Calculated properties

In the lab, As2Te3 (monoclinic, C2/m) shows a band gap of 1.0 eV (0 K). We ran rMS-RPBEl on beta-As₂Te₃ [R3̄m] and found that its theoretical widest gap near the Fermi level is 0.269 eV and its theoretical gap between filled and empty levels is 0.269 eV.

When the (11-20) surface of LaZnPS [R-3m] (10.8 Å film) is calculated with GGA-PBEsol, the ionization potential is 4.30 eV.

We ran HSE12s on Cu2CdGeTe4 [I-42m] and found that its theoretical gap between filled and empty levels is 0.741 eV.

We ran r²SCAN on the (001) surface plane of P1 Rh1 Ta1 [Pnma] (3.6 Å thick film) and found that its surface energy is 2.23 J/m².

We ran DFT-LDA on the (100) surface plane of Cu5 In1 [Cmmm] (7.6 Å thick film) (remark: doubtful) and found that its density of states within about 0.2 eV of the Fermi level is 0.344 states/eV per atom.

We ran r²SCAN on the point defect Pd_Au (6-fold site) in Au1 In2 Ni2 [P3m1] (substitution level 1/6) and found that its substitution energy is 0.02 eV.

We ran GGA-PBEsol on Co4PtNi [P6/mmm] and found that its density of states within about 0.2 eV of the Fermi level is 1.080 states/eV per atom, its spin polarisation near the Fermi level is -74.12 %, its shear modulus (Hill average) is 86.97 GPa, its Young's modulus (Hill average) is 232.7 GPa, its elastic constant C11 is 421.4 GPa and its elastic constant C12 is 164.2 GPa.

When Al5 As2 Ga1 P4 [Cm] is calculated with GGA-PBEsol (remark: doubtful), the mean electron effective mass is 0.32 electron masses.

We ran rVV10 on a sheet of ZnPSeS2 [C2/m] (1 layer) and found that its formation energy is -0.36 eV per atom.

We ran HSE on Cr substituting for Cd in wurtzite CdSe [P63mc] (1 in 18) and found that its net spin moment of the cell is 4 μB and its largest spin moment on one atom is 3.657 μB.

When the point defect Sn_V in palmierite-type Sr₃V₂O₈ (dopant: Sn, 25%) is calculated with TASK, the net spin moment of the cell is 1 μB.

When C3 Cr1 Mo1 W1 [Amm2] is calculated with HSE, the theoretical band gap is 0.00 eV.

When In3 Mg4 [P6₃/m] is calculated with r²SCAN, the density of states within about 0.4 eV of the Fermi level is 0.392 states/eV per atom.

We ran r²SCAN on Pb5 S1 Se3 Te1 [I4mm] and found that its formation energy is -0.62 eV per atom.

We ran GGA-PBEsol on Br3 Cl2 Cs2 Ge1 I1 [Cm] and found that its longitudinal speed of sound in a polycrystal is 2.133 km/s, its transverse speed of sound in a polycrystal is 1.204 km/s and its elastic Debye temperature is 123.1 K.

We ran HSE on the point defect Mg_Zn in Co4 Sc1 Zn1 [F4̄3m] (substitution level 1/4) and found that its density of states within about 0.4 eV of the Fermi level is 0.384 states/eV per atom, its spin polarisation near the Fermi level is -3.18 %, its net spin moment of the cell is 27.85 μB and its largest spin moment on one atom is 2.084 μB.

We ran PBEsol+D3(BJ) on the (100) surface plane of Ag1 Br2 I1 [C2/m] (3.7 Å thick film) and found that its ionization potential is 5.44 eV.

We ran r2SCAN+rVV10 on the (110) surface plane of Nb1 Pd3 Zn2 [P4/mmm] (4.0 Å thick film) and found that its work function is 4.50 eV.

When the point defect Ge_Ga in Nb₂GaC MAX phase (substitution level 1/8) is calculated with MGGAC, the density of states within about 0.4 eV of the Fermi level is 0.387 states/eV per atom.

When the point defect v_V⁰ in Pt1 V1 Zr2 [P4/mmm] (32-atom simulation cell) is calculated with PBEsol+DMFT, the largest lasting moment of a d shell in the paramagnet is 1.319 μB and the largest instantaneous moment of a d shell is 2.291 μB.

We ran HSE on the (112̄0) surface plane of Al1 Ga1 Mg4 Pd2 [P6̄m2] (10.9 Å thick film) and found that its density of states within about 0.2 eV of the Fermi level is 0.419 states/eV per atom.

When the point defect v_Ta⁰ (site 2 of 3) in C6 Hf2 Ta3 V1 [P3m1] (48-atom simulation cell) is calculated with HISS, the density of states within about 0.4 eV of the Fermi level is 0.176 states/eV per atom.

We ran r²SCAN on C1 Lu4 S3 [Cmmm] and found that its density is 9.057 g/cm³, its mean distance to the nearest neighbour is 2.546 Å, its lattice constant a is 7.572 Å, its lattice constant b is 10.60 Å, its lattice constant c is 3.693 Å and its mean distance from Lu to its 6 nearest neighbours is 2.653 Å.

We ran HISS+SOC on the (010) surface plane of ordered PbS₀.₇₅Se₀.₂₅ [P2₁/m] (10.5 Å thick film) (remark: doubtful: it includes the strain energy of another functional's geometry) and found that its surface energy is 0.30 J/m².